Computed values

DFT (LDA) gives TiSiN2O [Cc] (+2.4% biaxial strain in the (001) plane, other dimensions held) an E_strained − E_unstrained of 13.46 meV/atom and a mean biaxial stress (tension positive) of 6.647 GPa.

DFT-PBEsol predicts that Ag3Cu4Al3 [P3m1, trigonal] (under biaxial strain of +4.5% in the (0001) plane, other dimensions fixed) (remark: doubtful) has an E_strained − E_unstrained of 39.92 meV/atom.

PET-OMat-S+D3(BJ) (machine-learned potential) predicts that HfZr2SiO8 [C2/m] (-3% uniaxial strain along [100]) has an E_strained − E_unstrained of 4.490 meV/atom and a uniaxial stress σ (positive in tension) of -4.072 GPa.

PET-OMat-S (machine-learned potential) gives KTlAl2F8 [Cmmm, orthorhombic] (biaxially strained by +2% in the (001) plane) an E_strained − E_unstrained of 3.463 meV/atom and a mean biaxial stress (tension positive) of 1.870 GPa.

DFT-PBEsol gives SnSiC2 [P3m1, trigonal] (biaxially strained by -1.5% in the (0001) plane) an E_strained − E_unstrained of 7.735 meV/atom and a mean biaxial stress (tension positive) of -6.507 GPa.

PET-OMat-S (machine-learned potential) predicts that CrTiNbN3 [P3m1] (-3% biaxial strain in the (0001) plane, other dimensions held) has an E_strained − E_unstrained of 35.77 meV/atom and a mean biaxial stress (tension positive) of -21.47 GPa.

PET-OMAD-S+D3(BJ) (machine-learned potential) gives Cd5Hg2SeTe6 [Imm2, orthorhombic] (biaxially strained by +1% in the (001) plane) an E_strained − E_unstrained of 0.623 meV/atom and a mean biaxial stress (tension positive) of 0.305 GPa.

PET-MAD-S 1.6 (machine-learned potential) predicts that Ta2Nb3C2N3 [Amm2] (-1% biaxial strain in the (001) plane) has an E_strained − E_unstrained of 4.297 meV/atom and a mean biaxial stress (tension positive) of -6.459 GPa.

PET-OMAD-S (machine-learned potential) predicts that NbSiC2 [P3m1, trigonal] ([11-20] axis strained uniaxially by +1%) has an E_strained − E_unstrained of 1.060 meV/atom and a uniaxial stress σ (positive in tension) of 2.732 GPa.

DFT-PBEsol gives KLaSn2O6 [I-42m, tetragonal] (under biaxial strain of -2.25% in the (001) plane, other dimensions fixed) an E_strained − E_unstrained of 16.39 meV/atom and a mean biaxial stress (tension positive) of -8.886 GPa.

GFN1-xTB (tight binding) gives Ru3IrO8 [Cmmm, orthorhombic] (under biaxial strain of +2% in the (010) plane, other dimensions fixed) an E_strained − E_unstrained of 10.03 meV/atom and a mean biaxial stress (tension positive) of 7.150 GPa.

DFT-PBE predicts that Cd4HgSe2Te3 [Imm2] (+1% biaxial strain in the (100) plane, other dimensions held) has an E_strained − E_unstrained of 1.796 meV/atom and a mean biaxial stress (tension positive) of 0.814 GPa.

MACE-MPA-0 (machine-learned potential) predicts that InGa3P2As2 [Pmm2, orthorhombic] (under biaxial strain of +1% in the (001) plane, other dimensions fixed) has an E_strained − E_unstrained of 2.179 meV/atom and a mean biaxial stress (tension positive) of 1.433 GPa.

MACE-MPA-0 (machine-learned potential) predicts that SnSi4C5 [P3m1, trigonal] (biaxially strained by +1.5% in the (0001) plane) has an E_strained − E_unstrained of 7.049 meV/atom and a mean biaxial stress (tension positive) of 6.252 GPa.

DFT-PBEsol gives Sr2TiCoO6 [P4/mmm, tetragonal] (ε = +4.5% along [001], all other strain components zero) (remark: doubtful) an E_strained − E_unstrained of 16.67 meV/atom.

CHGNet 0.3.0 (machine-learned potential) predicts that HfO2 [Pca21] (+3% biaxial strain in the (001) plane, other dimensions held) (remark: doubtful) has an E_strained − E_unstrained of 14.43 meV/atom and a mean biaxial stress (tension positive) of -0.326 GPa.